DFT results

Task: estimate the r2SCAN meta-GGA result for BaHo2PdO5 (space group P4/mbm) (T = 600 K).
Answer: third-order anharmonic force in classically sampled thermal configurations as a percent of the harmonic force 21, Γ_4ph as a percentage of Γ_total for heat-carrying phonons 16 and percentage contribution of tunneling to thermal conductivity 32

Q: What does r2SCAN+U give for MgCoPdO4 (space group Imma) (at 600 K)?
A: The third-order anharmonic force in classically sampled thermal configurations as a percent of the harmonic force is 22, the Γ_4ph as a percentage of Γ_total for heat-carrying phonons is 7 and the percentage contribution of tunneling to thermal conductivity is 5.

Task: estimate the r2SCAN meta-GGA result for AgSbO3 (space group C2/m) (at 300 K).
Answer: third-order anharmonic force in classically sampled thermal configurations as a percent of the harmonic force 15, Γ_4ph as a percentage of Γ_total for heat-carrying phonons 16 and percentage contribution of tunneling to thermal conductivity 9

Q: What does r2SCAN meta-GGA give for GaSi3C3N (space group Pm) (T = 600 K)?
A: The third-order anharmonic force in classically sampled thermal configurations as a percent of the harmonic force is 15, the Γ_4ph as a percentage of Γ_total for heat-carrying phonons is 4 and the percentage contribution of tunneling to thermal conductivity is 0.00.

Task: estimate the r2SCAN+U result for rhombohedral FeF3 (T = 600 K).
Answer: third-order anharmonic force in classically sampled thermal configurations as a percent of the harmonic force 28, Γ_4ph as a percentage of Γ_total for heat-carrying phonons 20 and percentage contribution of tunneling to thermal conductivity 20

Q: What does r2SCAN+U give for La4Co3MnO12 (space group P-1) (T = 300 K)?
A: The third-order anharmonic force in classically sampled thermal configurations as a percent of the harmonic force is 15, the Γ_4ph as a percentage of Γ_total for heat-carrying phonons is 5 and the percentage contribution of tunneling to thermal conductivity is 15.

Task: estimate the r2SCAN meta-GGA result for InHf3F15 (space group R-3c) (T = 300 K).
Answer: third-order anharmonic force in classically sampled thermal configurations as a percent of the harmonic force 16, Γ_4ph as a percentage of Γ_total for heat-carrying phonons 16 and percentage contribution of tunneling to thermal conductivity 26

Q: What does r2SCAN+rVV10 give for ThSe2 (space group Pnma) (T = 300 K)?
A: The third-order anharmonic force in classically sampled thermal configurations as a percent of the harmonic force is 16, the Γ_4ph as a percentage of Γ_total for heat-carrying phonons is 8 and the percentage contribution of tunneling to thermal conductivity is 9.

Task: estimate the r2SCAN meta-GGA result for SrPt2O6 (space group P-31m) (at 600 K).
Answer: third-order anharmonic force in classically sampled thermal configurations as a percent of the harmonic force 20, Γ_4ph as a percentage of Γ_total for heat-carrying phonons 12 and percentage contribution of tunneling to thermal conductivity 7

Q: What does r2SCAN meta-GGA give for GeO (space group P2_12_12_1) (T = 600 K)?
A: The third-order anharmonic force in classically sampled thermal configurations as a percent of the harmonic force is 25, the Γ_4ph as a percentage of Γ_total for heat-carrying phonons is 12 and the percentage contribution of tunneling to thermal conductivity is 26.

Q: What does r2SCAN meta-GGA give for Zr2Pd2InSb (space group I-42d) (T = 300 K)?
A: The third-order anharmonic force in classically sampled thermal configurations as a percent of the harmonic force is 14, the Γ_4ph as a percentage of Γ_total for heat-carrying phonons is 5 and the percentage contribution of tunneling to thermal conductivity is 3.

Task: estimate the r2SCAN meta-GGA result for Mg3WN4 (space group Pmn2_1) (T = 300 K).
Answer: third-order anharmonic force in classically sampled thermal configurations as a percent of the harmonic force 15, Γ_4ph as a percentage of Γ_total for heat-carrying phonons 2 and percentage contribution of tunneling to thermal conductivity 1